{"formula": "Cu8ZnBe15Ga8Te32", "sg": "P-4, no. 81", "xc": "HSEsol", "density [g/cm³]": 5.68, "E_compound − E_competing phases [meV atom⁻¹]": 16}
{"formula": "BiNb2O6", "sg": "C2/m", "xc": "DFT-r2SCAN", "max. atomic moment [μ_B]": 0.19, "magnetization [T]": 0.00, "Fermi-level spin polarization magnitude [%]": 0.00, "energetic preference for ferromagnetism over the lowest-lying alternative ordering [meV per magnetic atom]": -7}
{"formula": "ordered Sn0.25Ge0.75Te", "sg": "R3m, no. 160", "xc": "r2SCAN+rVV10", "formation energy [eV per atom]": -0.1}
{"formula": "cadmium orthosilicate", "sg": "Pnma, no. 62", "case": "neutral v_O, O-rich", "xc": "DFT-r2SCAN", "energy of formation [eV]": 4.8}
{"formula": "PaPt3", "sg": "P63/mmc, no. 194", "xc": "DFT-r2SCAN", "density [g/cm³]": 18.85, "E_compound − E_competing phases [meV atom⁻¹]": -78, "cohesive energy of the solid [eV per atom]": 6.91, "D(EF) [per eV per atom]": 0.43}
{"formula": "ScPtIn", "sg": "P-62m", "xc": "DFT-r2SCAN", "density [g/cm³]": 10.12, "E_compound − E_competing phases [meV atom⁻¹]": -31, "cohesive energy of the solid [eV per atom]": 5.06, "D(EF) [per eV per atom]": 0.75}
{"formula": "lithium ditungstate", "sg": "P-1, no. 2", "case": "(001)-oriented surface", "xc": "DFT-r2SCAN", "ΔE_ads of undissociated H2 at the r²SCAN level [eV]": -0.11}
{"formula": "Dy3Lu2Te7", "sg": "C2/m, no. 12", "xc": "DFT-r2SCAN", "remark": "4f moments left out", "net spin moment [μB per atom]": 0.0}